First-principles data

At the GGA-PBEsol level, the anatase polymorph of TiO2 with 1 O-site vacancy and substitution of 2 Ti by Al per 32 formula units (most stable configuration found, cell and ions fully relaxed, C2/m symmetry, ideal anatase axes (a ≤ b), single-domain response at fixed strain, T = 0 K) (remark: the same calculation in r2SCAN+rVV10 missed its lab check) shows an isotropic average of the static dielectric tensor of 44.6, an εa(0) of 48.9, a static relative permittivity along the b axis of 57.9 and a static dielectric tensor component εcc of 26.9. According to DFT-LDA, Ba/W co-substituted Pca2₁ HfO2 (Ba on 3.12% of cation sites, W on 3.12% of cation sites) (zero stress, one Hf30BaWO64 special quasirandom structure (SQS)) has a mean static k value at fixed strain of 23.0, a clamped static relative permittivity along a (long axis) of 20.6, a clamped static relative permittivity along b of 25.7 and a polar-axis (c) static dielectric constant, strain-clamped of 22.6. At the HSE level, tetragonal (P42/nmc) Hf0.5Zr0.5O2 with Al on 9.38% of the cation sites and V on 9.38% of the cation sites (stress-free, one quasi-random Hf13Zr13Al3V3O64 cell) (remark: the same calculation in r2SCAN+rVV10 missed its lab check; the tetragonal cell is distorted, and is tetragonal only on average) shows a mean static k value at fixed strain of 26.9, a smallest principal value of εr^S (static) of 18.1, an intermediate principal static dielectric constant at constant strain of 25.7 and a largest principal low-frequency dielectric constant, clamped (fixed strain) of 36.9. At the r²SCAN level, tetragonal (P42/nmc) Hf0.5Zr0.5O2 with Y on 6.25% of the cation sites and W on 3.12% of the cation sites (stress-free, one quasi-random Zr15Hf14Y2WO64 cell) (remark: the same calculation in r2SCAN+rVV10 missed its lab check) shows a mean static k value at fixed strain of 52.1, a smallest principal value of εr^S (static) of 20.7, an intermediate principal static dielectric constant at constant strain of 56.9 and a largest principal low-frequency dielectric constant, clamped (fixed strain) of 78.6. At the DFT-LDA level, the tetragonal polymorph of HfO2 (P42/nmc) with 12.5% of its cation sites taken by Al and 6.25% by W (zero stress, one Hf26Al4W2O64 special quasirandom structure (SQS)) (remark: the same calculation in r2SCAN+rVV10 missed its lab check; the tetragonal cell is distorted, and is tetragonal only on average) shows a mean static k value at fixed strain of 29.9, a smallest principal value of εr^S (static) of 19.5, an intermediate principal static dielectric constant at constant strain of 29.0 and a largest principal low-frequency dielectric constant, clamped (fixed strain) of 41.1. At the r²SCAN level, the tetragonal polymorph of Hf0.5Zr0.5O2 (P42/nmc) with 3.12% of its cation sites taken by Sr and 6.25% by Ta (zero stress, one Zr15Hf14Ta2SrO64 special quasirandom structure (SQS)) (remark: the same calculation in r2SCAN+rVV10 missed its lab check; the tetragonal cell is distorted, and is tetragonal only on average) shows a mean static k value at fixed strain of 32.6, a smallest principal value of εr^S (static) of 23.5, an intermediate principal static dielectric constant at constant strain of 35.9 and a largest principal low-frequency dielectric constant, clamped (fixed strain) of 38.3. At the DFT-LDA level, rutile TiO2 with 1 Ti replaced by Mg and 2 by Sb in a supercell of 16 formula units (energetically lowest arrangement found, zero-stress geometry, Fmm2, a_rutile ≤ b_rutile, monodomain at 0 K, strain-clamped) (remark: the same calculation in r2SCAN+rVV10 missed its lab check; the rutile cell can't hold a distortion that may lower it; a very soft mode makes the permittivity uncertain along one axis; functionals disagree on whether it's polar; undoped rutile TiO2 comes out much too soft) shows an isotropic average of the static dielectric tensor of 520, an εa(0) of 550, a static relative permittivity along the b axis of 550 and a static dielectric tensor component εcc of 476.